Crystal  Space group  System  Theory  Remark  Result
fluorinated anatase TiO2(101) (10.3 F nm⁻²)  -  ligand transfer F* + TiCl4 → Cl* + TiFCl3, which hands Cl to a top Ti atom (originally bonded to 4 O and 2 F), 1.16 nm² cell  transition-state theory on HSE06-D3(BJ)//r2SCAN+rVV10  r2SCAN+rVV10 missed its lab check on barriers; a lower path may exist  log10(rate/s⁻¹) per free site, from the gas at 1 Torr and 150 °C -3.3; log10(rate/s⁻¹) per free site, from the gas at 1 Torr and 250 °C -2.5; log10(rate/s⁻¹) per free site, from the gas at 1 Torr and 350 °C -1.9; log10(k/s⁻¹) from the adsorbed state at 150 °C 1.9; log10(k/s⁻¹) from the adsorbed state at 250 °C 3.8; log10(k/s⁻¹) from the adsorbed state at 350 °C 5.1
reaction Mo(CH2CCH2)Cp(CO)2* → MoCp(CO)2* + CH2CCH2* on Mo(111)  -  -  harmonic transition-state theory on r2SCAN+rVV10//rev-vdW-DF2  the same calculation in rev-vdW-DF2 missed its lab check on barriers  log10 of the rate constant of the forward reaction in s⁻¹ at 200 °C 6.5; log10 of the rate constant of the forward reaction in s⁻¹ at 300 °C 7.7; log10 of the rate constant of the forward reaction in s⁻¹ at 400 °C 8.5; log₁₀(k_−1/s⁻¹), reverse step, per site with θ = 1 for each reacting adsorbate, T = 300 °C 3.9
(101)-oriented alpha-cristobalite SiO2 with 4.9 surface NH2 sites per nm²  -  band of the rock of CH3 bonded to Si (mixed with the antisymmetric Si-C stretch of CH3 bonded to Si; the 3rd highest in wavenumber of 3 such; 2 modes per cell) at the reacting site after the step N-H* + SiMe3(NMe2) → N-SiMe3* + HNMe2, 1.6 nm² cell  r2SCAN+rVV10  such values missed their lab check in r2SCAN+rVV10; one of several forms of this termination; the product may have lower forms  intensity-weighted centroid of the harmonic frequencies 686 cm-1; harmonic frequency with H replaced by D 540 cm-1
the gas-phase dissociative ionization e⁻ + CoCp(N2) → Co(N2)⁺ + Cp + 2 e⁻  -  -  ωB97M-V//ωB97X-D3(BJ)  not checked against measurements  thermochemical reaction threshold ΔE(0 K) 10.17 eV
amorphous Ga-Zn mixed oxide with a molar Ga-to-Zn ratio of 5:1  -  O atom (bonded to 2 Ga and 1 Zn; 3.08 Å from the defect) at an O vacancy holding two H (charge 0; as two H on metals; the missing O was bonded to 2 Ga and 2 Zn; nearest metals Zn at 1.8 Å, Ga at 2.0 Å, Ga at 2.1 Å, Zn at 2.3 Å and Ga at 3.3 Å)  r2SCAN meta-GGA  not checked against measurements; a learned potential made the glass; with the core hole its sign may differ  initial-state oxygen 1s core-electron binding energy minus its mean value in the film without defects -0.32 eV; O 1s binding energy shift in the initial-state approximation, relative to the same atom without the defect 0.14 eV
NbNiTe5  Cmcm, no. 63  r2SCAN structure, axes a < b < c  r2SCAN meta-GGA  without dispersion, so weakly bound layers or chains may lie too far apart  areal ballistic conductance for transport normal to the (001) plane 0.210 ×10¹⁵ S/m²; areal ballistic conductance for transport normal to the (100) plane 0.283 ×10¹⁵ S/m²; areal ballistic conductance for transport normal to the (010) plane 0.0660 ×10¹⁵ S/m²; areal ballistic conductance for transport normal to the (110) plane 0.274 ×10¹⁵ S/m²; areal ballistic conductance for transport normal to the (101) plane 0.281 ×10¹⁵ S/m²; areal ballistic conductance for transport normal to the (011) plane 0.150 ×10¹⁵ S/m²
gas-phase reaction Al(dmap)I2 → Al(CH3)I2 + CH3N(CH3)CH2CHO  -  dmap: 1-dimethylamino-2-propoxide  CCSD(T)//PBE0-D3(BJ)  not checked against measurements  reaction enthalpy at 298 K 305.0 kJ mol⁻¹
gas-phase electron–IrOF collision process yielding the IrO⁺ fragment ion, a neutral F atom and 2 free electrons  -  -  r2SCAN-D4//ωB97X-D3(BJ)  not checked against measurements  thermochemical reaction threshold ΔE(0 K) 14.58 eV
amorphous In-Ga mixed oxide with a molar In-to-Ga ratio of 3:1  -  O atom (bonded to 3 In and 1 Ga; 2.85 Å from the defect) at an O vacancy holding two H (charge 0; as two H on metals; the missing O was bonded to 1 In and 2 Ga; nearest metals Ga at 1.9 Å, Ga at 2.0 Å, In at 2.3 Å, In at 3.2 Å and Ga at 3.2 Å)  LAK on r2SCAN geometries  such values missed their lab check; a learned potential made the glass  C_Q(¹⁷O) -1.32 MHz
dipolar dissociation (DD) channel e⁻ + ScCl3(C2H4) → Cl⁻ + [ScCl2(C2H4)]⁺ + e⁻ (gas phase)  -  -  CCSD(T)//ωB97X-D3(BJ)  not checked against measurements  thermochemical reaction threshold ΔE(0 K) 8.19 eV
P21/c ZrO2 with 6.25% of the cations replaced by Ga, charge-balanced by O vacancies at 1.56% site concentration  -  clamped to the polar phase's (001) plane at 0% biaxial strain, in its own lowest orientation, one quasi-random Zr30Ga2O63 cell  r2SCAN meta-GGA  not checked against measurements  shortest pseudocubic lattice parameter 5.062 Å; intermediate edge length of the pseudocubic cell 5.281 Å; largest of the three pseudocubic cell lengths 5.314 Å
wurtzite AlN with Sr on 8.33% of the cation sites and Ti on 8.33% of the cation sites  -  stress-free, one quasi-random Al40Sr4Ti4N48 cell, single domain  r2SCAN+rVV10  not checked against measurements  stiffness coefficient C11 323 GPa; stiffness coefficient C12 136 GPa; stiffness coefficient C13 113 GPa; stiffness coefficient C33 301 GPa; stiffness coefficient C44 97 GPa